With LAK on r2SCAN geometries, we obtain for an In atom (with a share of the trapped electrons; neighbours O at 2.18, 2.24 and 2.40 Å; nearest metal Ga at 2.77 Å; 2.56 Å from the defect) at an O vacancy holding one H (charge -1; as H on metal; the missing O was bonded to 1 In, 1 Ga and 1 Zn; nearest metals Ga at 1.8 Å, Zn at 2.1 Å, In at 2.6 Å, Zn at 2.7 Å and Zn at 3.3 Å) in a-InGaZnO4 (remark: such values missed their lab check, which had only other elements; a learned potential made the glass; it may ionize in a larger cell; metals trap two of the electrons, and in HSE06 such forms are almost never as stable as charge +1; includes a lasting rearrangement of the glass) a ¹¹⁵In quadrupolar coupling constant C_Q of -357 MHz and a η (EFG) of 0.74.